DFT results

According to GGA-PBE, Ca3SbO (Pm-3m, #221) has a mass per unit volume of 3.84 g/cm^3, a crystal binding energy relative to isolated atoms of 3.92 eV atom⁻¹ and a density of states at the Fermi energy of 0.62 per eV per atom.